Calculated properties

Formula, Space group, Case, Theory, Electron affinity [eV], observed
V2O3(OH)2, C2/m, "(001) surface, ending in H over O, from the bulk band edges", r²SCAN+U+rVV10, 3.84, -
Sr3ZnO4 (221) surface, Cmmm, "terminated by O over 2 Sr, from the bulk band edges", r2SCAN, 1.21, -
Tl2CdSnTe4 (110) surface, I-42m, "terminated by a half layer of Tl over Te, from the bulk band edges", r²SCAN+rVV10, 3.83, -
YAlO3 (110) surface, Pnma, "terminated by O over a half layer of O and Y, from the bulk band edges", r2SCAN, 0.74, -
FeCl2·2H2O (001) surface, C2/m, "terminated by Cl over 2 H, from the bulk band edges", r²SCAN+U+rVV10, 3.53, -
WO3 (001) surface, P212121, "terminated by O over WO2, from the bulk band edges", HSE06, 5.93, WO3 (P21/c): electron affinity 6.4 eV
Ba2Cu2ThS5, C2/m, "(001) surface, ending in S over Th, from the bulk band edges", r2SCAN, 3.31, -
Ba2Si3O8 (001) surface, P21, "terminated by O over Ba, from the bulk band edges", HSE06, 0.07, -
Ag2MnTeO6 (0001) surface, R3, "terminated by Ag over 3 O and Te, from the bulk band edges", HSE06, 3.45, -
CdGa4Sb4S, R3m, "(11-20) surface, ending in CdGa4Sb4S over CdGa4Sb4S, from the bulk band edges", HSE06, 4.04, -
ordered MgTe0.75S0.25 (010) surface, Pmn21, "terminated by Mg over Te, from the bulk band edges", HSE06, 3.05, -
ordered Mg0.25Cd0.25Zn0.5O (001) surface, I-42m, "terminated by a half layer of Zn over 2 O, from the bulk band edges", r2SCAN, 4.44, -
Ca4BiPO (110) surface, I4mm, "terminated by a half layer of Ca over Ca2BiPO, from the bulk band edges", HSE06, 1.00, -
Y3CuGeS7 (10-10) surface, P63, "terminated by a half layer of Cu over 2 S, from the bulk band edges", r2SCAN, 3.55, -
β-VO(SO4), Pnma, "(011) face, terminated by a half layer of O over S, a half layer of O and 2 O, from the bulk band edges", HSE06, 6.62, -
MgRuO4 (001) surface, P2/c, "terminated by a half layer of O over a half layer of O, O, MgRu, O, O, O and O, from the bulk band edges", r2SCAN, 6.06, -
Zn3Mo2O9 (100) surface, P21/m, "terminated by 2 O over O, Zn and Mo, from the bulk band edges", r2SCAN, 3.96, -
MgNi2O4 (110) surface, I41/a, "terminated by Mg over O, from the bulk band edges", HSE06, 3.46, -
orthorhombic perovskite BaPuO3 (001) surface, -, "terminated by 2 O over O, from the bulk band edges", HSE06, 2.49, -
double perovskite Ba2YBiO6, Fm-3m, "(111) surface, ending in half a plane of Bi over BaO3, from the bulk band edges", HSE06, 1.50, -
InSiS3 (2-1-15) surface, P-31m, "terminated by 3 S (out of In2S6) over Si, In2S3 (out of In2S6) and Si, from the bulk band edges", r²SCAN+rVV10, 4.71, -
BaNi3V2O8(OH)2 (0001) surface, R-3m, "terminated by a half layer of BaO2 over H, from the bulk band edges", r²SCAN+U, 2.50, -
MnCrO4 (110) surface, Cmcm, "terminated by O over Cr and 2 O, from the bulk band edges", HSE06, 6.97, -
Sr2CoN2 (001) surface, I4/mmm, "terminated by Sr over N, from the bulk band edges", r2SCAN, 1.57, -
zircon-type ScVO4 (110) surface, -, "terminated by 2 O over ScV, from the bulk band edges", r2SCAN, 5.20, -
SbS2 (310) surface, C2/m, "terminated by S over Sb, from the bulk band edges", r²SCAN+rVV10, 4.53, -
n = 2 Ruddlesden–Popper Ba3Hf2S7 (101) surface, -, "terminated by a half layer of S over HfS, S and Ba, from the bulk band edges", HSE06, 4.14, -
InTeS (010) surface, P21/c, "terminated by a half layer of S over InTe, from the bulk band edges", r²SCAN+rVV10, 4.88, -
CrF5 (100) surface, Pbcm, "terminated by F over 2 F, from the bulk band edges", r²SCAN+U+rVV10, 8.18, -
Ba2NiF6 (101) surface, I4/mmm, "terminated by a half layer of F over Ba, from the bulk band edges", HSE06, 1.67, -
ordered Mg0.5Cd0.5SnAs2 (001) surface, I-4, "terminated by a half layer of As over MgSn, from the bulk band edges", HSE06, 4.57, -
CuCrO2 (10-11) surface, P63/mmc, "terminated by a half layer of O over a half layer of CuO, a half layer of Cr, a half layer of CuO, a half layer of O and Cr, from the bulk band edges", r²SCAN+U, 3.16, -